Simulation summary

compound & space group & functional & remark & mixing energy relative to Ti2WCo3Ge3 and Ti2WCo3Al3 in the Amm2 structure [meV atom⁻¹] \\
\hline
Ti2WCo3Al2Ge & Pm, no. 6 & optB88-vdW & doubtful: it includes the strain energy of another functional's geometry & -8.684 \\